{"formula": "AgAs2", "sg": "P21/c, no. 14", "case": "free holes", "xc": "r2SCAN + SOC", "remark": "The undoped crystal's own electrons and holes change the coefficient by 10 μV/K or more up to 10¹⁸ per cm³ at 600 K and up to 10¹⁹ at 900 K, and the second set's often at heavier doping and lower temperature too. Those values, of which some even have their sign reversed, hang on the gap, and on giving electrons and holes the same relaxation time. r2SCAN usually makes a gap too narrow. HSE06 gives these bands a gap of 0.95 eV", "Seebeck coefficient α for a doping density of 1e+18/cm³ at 300 K [μV K⁻¹]": 430, "Seebeck coefficient α for a doping density of 1e+19/cm³ at 300 K [μV K⁻¹]": 245, "Seebeck coefficient α for a doping density of 1e+20/cm³ at 300 K [μV K⁻¹]": 140, "Seebeck coefficient α for a doping density of 1e+21/cm³ at 300 K [μV K⁻¹]": 56}
{"formula": "Ti4C3N", "sg": "Pm-3m, no. 221", "xc": "r²SCAN", "remark": "without LO-TO splitting", "highest phonon wavenumber at q = 0 (without LO–TO splitting) [cm⁻¹]": 615}
{"formula": "BaSb2B4O12", "sg": "C2/c, no. 15", "case": "for T = 300 K", "xc": "r²SCAN", "κL [W/m·K]": 2.7, "phonon thermal conductivity of the isotopically pure crystal [W/m·K]": 2.7, "lattice thermal conductivity κL for 100 nm grains [W/m·K]": 2.1, "lattice thermal diffusivity [mm²/s]": 1.3, "CV per unit volume [MJ/(m³ K)]": 2.15, "heat-capacity-weighted anharmonic phonon linewidth as a percentage of frequency": 1.7}
{"formula": "SmIr2Si2", "sg": "I4/mmm, no. 139", "xc": "r²SCAN", "average on-site IFC (Sm) [N/m]": 117, "average on-site IFC (Ir) [N/m]": 270, "average on-site IFC (Si) [N/m]": 209}